First-principles data

Q: What does mBJ give for ordered PbSn3Se3.5S0.5 (Cm, No. 8) (+2% isotropic strain within the (010) plane)?
A: The calculated energy gap is 0.70 eV.

Task: estimate the PBEsol result for Hg6SSe2Te3 (Pmm2, No. 25).
Answer: formation energy -0.16 eV/atom

Q: What does Stillinger-Weber (force field) give for ordered Hg0.375Zn0.625S0.75Se0.25 (P3m1, No. 156)?
A: The lowest zone-centre optic mode frequency (negative when imaginary) is 24.43 cm⁻¹.

Task: estimate the PBEsol result for ordered In0.8Al0.2P0.6As0.4 (Imm2, No. 44).
Answer: hole eff. mass (directional harmonic avg.) 0.325 m_e, shear modulus (VRH average) 32.12 GPa, modulus of elasticity (Hill average) 82.79 GPa, ν (Hill average) 0.289 and calculated Vickers hardness (empirical relation) 4.850 GPa

Q: What does r2SCAN give for BeHgZn2Se4 (R3m) (+3% uniaxial strain along [0001], other dimensions held)?
A: The electron band mass is 0.10 m_e.

Q: What does r2SCAN+SOC give for Cu5Au2Al (I4/mmm) (on the lattice of Cu5Zn2Al)?
A: The DOS within ~0.2 eV of EF is 0.269 states/eV per atom.

Task: estimate the r2SCAN result for V5RuGe2 (P-4m2, No. 115) (uniaxial [100] strain of -1.6%).
Answer: calculated energy gap 0.00 eV

Task: estimate the r2SCAN+D3(BJ) result for AgAlP2SeS5 (P1, No. 1).
Answer: average volume per atom 20.5 Å3/atom

Q: What does PBEsol give for Pb3Te2Br2 (C2/m, No. 12) (-0.75% isotropic strain within the (001) plane)?
A: The median optical transition energy is 2.846 eV, the strain energy is 0.760 meV per atom and the mean in-plane stress σ∥ (positive = tensile) is -0.400 GPa.

Task: estimate the r2SCAN-L result for BaSrZrTaO6 (P4/nmm, No. 129) (sheared by +0.75% between the [001] and [110] axes).
Answer: DOS within ~0.4 eV of EF 0.203 states/eV per atom

Task: estimate the GW (G0W0 from r2SCAN) result for PbGaBO4 (Pnma).
Answer: calculated minimum direct band gap 4.772 eV

Task: estimate the rev-vdW-DF2 result for ordered TiRhGa0.5Al0.5 (P-6m2, No. 187).
Answer: formation energy -0.76 eV/atom